Computed values

When Er on In's site in InAl7N8 [Cm] (an ordered alloy, with the pure elements as reservoirs) is calculated with DFT-HSE06 (remark: the guest's 4f shell is frozen; not checked against measurements), the energy of defect formation with the Fermi level at the gap centre is -2.20 eV, the defect charge state q (E_F at midgap) is 0.00 e, the formation energy (charge +1, Fermi level at VBM) is -2.44 eV and the formation energy (charge 0, Fermi level at VBM) is -2.20 eV.
We ran DFT-HSE06 on Cu substituting for Al (Cu_Al) in corundum (aluminium oxide) (chemical potentials referenced to the elemental phases) (remark: not checked against measurements) and found that its energy of defect formation with the Fermi level at the gap centre is 5.87 eV, its defect charge state q (E_F at midgap) is -1 e, its formation energy (charge +1, Fermi level at VBM) is 7.01 eV, its formation energy (charge 0, Fermi level at VBM) is 7.34 eV, its formation energy (charge -1, Fermi level at VBM) is 9.93 eV and its formation energy (charge -2, Fermi level at VBM) is 15.04 eV.
When W substituting for B (W_B) in boron nitride [#216] (chemical potentials referenced to the elemental phases) is calculated with DFT-HSE06 (remark: a hybrid suits this metal reservoir poorly; not checked against measurements), the energy of defect formation with the Fermi level at the gap centre is 11.65 eV, the defect charge state q (E_F at midgap) is 1 e, the formation energy (charge +2, Fermi level at VBM) is 7.54 eV, the formation energy (charge +1, Fermi level at VBM) is 8.76 eV, the formation energy (charge 0, Fermi level at VBM) is 12.96 eV and the formation energy (charge -1, Fermi level at VBM) is 18.60 eV.
When Al substituting for As (Al_As) in monoclinic arsenic(III) telluride (Wyckoff position 4i, 6-fold coordinated by Te at 2.88 Å on average, Δμ_i = 0 for all elements (elemental references)) is calculated with rev-vdW-DF2 with HSE06 band edges (remark: not checked against measurements), the energy of defect formation with the Fermi level at the gap centre is -0.98 eV and the defect charge state q (E_F at midgap) is 0.00 e.
We ran DFT-HSE06 on La on In's site in zinc-blende InSb [F-43m] (with the pure elements as reservoirs) (remark: an unsure finite-size correction; a hybrid suits this metal reservoir poorly; not checked against measurements) and found that its energy of defect formation with the Fermi level at the gap centre is -0.41 eV, its defect charge state q (E_F at midgap) is 0.00 e and its formation energy (charge 0, Fermi level at VBM) is -0.41 eV.
When the Pt interstitial (Pt_i) in beta-silicon nitride (chemical potentials referenced to the elemental phases) is calculated with r2SCAN with HSE06 band edges (remark: a lower state may be missing; not checked against measurements), the energy of defect formation with the Fermi level at the gap centre is 4.50 eV and the defect charge state q (E_F at midgap) is 0.00 e.
When P on Nb's site in ferroelectric LiNbO3 [R3c] (with the pure elements as reservoirs) is calculated with DFT-HSE06 (remark: a hybrid suits this metal reservoir poorly; not checked against measurements), the energy of defect formation with the Fermi level at the gap centre is 3.40 eV, the defect charge state q (E_F at midgap) is 0.00 e, the formation energy (charge +4, Fermi level at VBM) is -3.97 eV, the formation energy (charge +2, Fermi level at VBM) is -0.39 eV and the formation energy (charge 0, Fermi level at VBM) is 3.40 eV.
When the Ta interstitial (Ta_i) in anatase titania (chemical potentials referenced to the elemental phases) is calculated with DFT-HSE06 (remark: a lower state may be missing; an unsure finite-size correction; a hybrid suits this metal reservoir poorly; not checked against measurements), the energy of defect formation with the Fermi level at the gap centre is -7.75 eV, the defect charge state q (E_F at midgap) is 5 e and the formation energy (charge +5, Fermi level at VBM) is -16.95 eV.
We ran rev-vdW-DF2 with HSE06 band edges on substitutional Cu (Cu_C) in diamond (carbon) (chemical potentials referenced to the elemental phases) (remark: not converged with the cell's size; not checked against measurements) and found that its energy of defect formation with the Fermi level at the gap centre is 9.36 eV and its defect charge state q (E_F at midgap) is 0.00 e.
We ran rev-vdW-DF2 with HSE06 band edges on C substituting for O (C_O) in β-gallia [#12] (Wyckoff position 4i, 3-fold coordinated by Ga at 1.87 Å on average, Δμ_i = 0 for all elements (elemental references)) (remark: not checked against measurements) and found that its energy of defect formation with the Fermi level at the gap centre is 6.58 eV and its defect charge state q (E_F at midgap) is 0.00 e.
When the Na interstitial (Na_i) in α-quartz germanium oxide (chemical potentials referenced to the elemental phases) is calculated with rev-vdW-DF2 with HSE06 band edges (remark: a lower state may be missing; not checked against measurements), the energy of defect formation with the Fermi level at the gap centre is -2.47 eV and the defect charge state q (E_F at midgap) is 1 e.
We ran DFT-HSE06 on Ir on Ta's site in B-Ta2O5 [C2/c] (with the pure elements as reservoirs) (remark: a hybrid suits this metal reservoir poorly; not checked against measurements) and found that its energy of defect formation with the Fermi level at the gap centre is 8.87 eV, its defect charge state q (E_F at midgap) is -1 e, its formation energy (charge +4, Fermi level at VBM) is 5.94 eV, its formation energy (charge +3, Fermi level at VBM) is 6.14 eV, its formation energy (charge +2, Fermi level at VBM) is 6.65 eV and its formation energy (charge +1, Fermi level at VBM) is 7.37 eV.
When Ge substituting for Se (Ge_Se) in 2H-molybdenum diselenide (chemical potentials referenced to the elemental phases) is calculated with r2SCAN+rVV10 with HSE06 band edges (remark: not checked against measurements), the energy of defect formation with the Fermi level at the gap centre is 2.68 eV and the defect charge state q (E_F at midgap) is -1 e.
We ran DFT-HSE06 on S substituting for Se (S_Se) in alpha-germanium monoselenide (chemical potentials referenced to the elemental phases) (remark: not checked against measurements) and found that its energy of defect formation with the Fermi level at the gap centre is -0.05 eV, its defect charge state q (E_F at midgap) is 0.00 e and its formation energy (charge 0, Fermi level at VBM) is -0.05 eV.
We ran r2SCAN with HSE06 band edges on P substituting for N (P_N) in ScAl7N8 [#8] (ordered alloy, Wyckoff position 2a, coordinated by 4 Al at an average distance of 1.94 Å, chemical potentials referenced to the elemental phases) (remark: not checked against measurements) and found that its energy of defect formation with the Fermi level at the gap centre is 3.15 eV and its defect charge state q (E_F at midgap) is 0.00 e.
When Ni on B's site in cubic BAs [F-43m] (with the pure elements as reservoirs) is calculated with r2SCAN with HSE06 band edges (remark: not checked against measurements), the energy of defect formation with the Fermi level at the gap centre is 1.95 eV and the defect charge state q (E_F at midgap) is -1 e.
When interstitial N in Cu2O [Pn-3m] (with the pure elements as reservoirs) is calculated with r2SCAN with HSE06 band edges (remark: a lower state may be missing; not checked against measurements), the energy of defect formation with the Fermi level at the gap centre is 3.19 eV and the defect charge state q (E_F at midgap) is 0.00 e.
When Cu on Be's site in wurtzite BeO [P63mc] (with the pure elements as reservoirs) is calculated with rev-vdW-DF2 with HSE06 band edges (remark: not checked against measurements), the energy of defect formation with the Fermi level at the gap centre is 5.73 eV and the defect charge state q (E_F at midgap) is -1 e.
We ran DFT-HSE06 on Sb substituting for Sn (Sb_Sn) in inverse spinel zinc orthostannate [#91] (chemical potentials referenced to the elemental phases) (remark: not checked against measurements) and found that its energy of defect formation with the Fermi level at the gap centre is -0.23 eV, its defect charge state q (E_F at midgap) is 1 e and its formation energy (charge +1, Fermi level at VBM) is -1.89 eV.
When Nb on In's site in zinc-blende InAs [F-43m] (with the pure elements as reservoirs) is calculated with rev-vdW-DF2 with HSE06 band edges (remark: not checked against measurements), the energy of defect formation with the Fermi level at the gap centre is 1.06 eV and the defect charge state q (E_F at midgap) is 2 e.
We ran r2SCAN with HSE06 band edges on C substituting for N (C_N) in GaAl7N8 [#8] (ordered alloy, 2a site coordinated by 3 Al and 1 Ga at an average distance of 1.91 Å, chemical potentials set to those of the pure elements) (remark: not checked against measurements) and found that its energy of defect formation with the Fermi level at the gap centre is 3.98 eV and its defect charge state q (E_F at midgap) is -1 e.
When Si substituting for P (Si_P) in zinc blende aluminium phosphide (chemical potentials referenced to the elemental phases) is calculated with r2SCAN with HSE06 band edges (remark: not checked against measurements), the energy of defect formation with the Fermi level at the gap centre is 2.83 eV and the defect charge state q (E_F at midgap) is -1 e.
We ran DFT-HSE06 on Pd substituting for Si (Pd_Si) in low quartz (silicon dioxide) (chemical potentials referenced to the elemental phases) (remark: a hybrid suits this metal reservoir poorly; not checked against measurements) and found that its energy of defect formation with the Fermi level at the gap centre is 10.76 eV, its defect charge state q (E_F at midgap) is -1 e, its formation energy (charge +1, Fermi level at VBM) is 11.09 eV, its formation energy (charge 0, Fermi level at VBM) is 11.96 eV, its formation energy (charge -1, Fermi level at VBM) is 14.67 eV and its formation energy (charge -2, Fermi level at VBM) is 19.92 eV.
We ran DFT-HSE06 on Al substituting for Hf (Al_Hf) in HZO [#4] (chemically ordered alloy, elemental reservoirs (Δμ_i = 0 for all species)) (remark: a hybrid suits this metal reservoir poorly; not checked against measurements) and found that its energy of defect formation with the Fermi level at the gap centre is 3.52 eV, its defect charge state q (E_F at midgap) is -1 e, its formation energy (charge +1, Fermi level at VBM) is 3.71 eV and its formation energy (charge -1, Fermi level at VBM) is 6.39 eV.